formula  space group  system  functional  theoretical largest energy gap near the Fermi level [eV]  theoretical energy gap between occupied and unoccupied states [eV]
2H-BaNiO3  P63/mmc  -  DSH  4.317  4.317
monoclinic In3Ga4AlSb8  Cm, monoclinic  neutral Al_In defect (site 2 of 3), cell size N_atoms = 48  HSE06  0.339  0.339